Calculated properties

crystal	case	theory	ECN of Zr	average bond distance of Zr to its bonded neighbors [Å]	ECN of O	average bond distance of O to its bonded neighbors [Å]
ZrO2, o-phase, Pbca, antipolar	clamped to the polar phase's (101) plane at 0% biaxial strain, in its own lowest orientation	r2SCAN+rVV10	6.9	2.152	3.5	2.150